Simulation summary

crystal  space group  theory  remark  result
Rb2PrNpO6  Fm-3m  r2SCAN  4f levels left out  energy above the hull (EAH) 20 meV per atom; density ρ 6.25 g/cm³
(C6H10O4N2)Cl2  P-1, #2  r²SCAN+rVV10  -  E(VB) − E(VB−1) 0.72 eV
Ti6CN5  C2/m, #12  r2SCAN  -  mean net atomic charge of Ti from Bader analysis 1.84 e; mean net atomic charge of C from Bader analysis -1.98 e; mean net atomic charge of N from Bader analysis -1.81 e
Y2ScMgN  P4/mmm  r2SCAN  -  imaginary dielectric function ε2 (interband only) at 3 eV 10; imaginary dielectric function ε2 (interband only) at 5 eV 5.9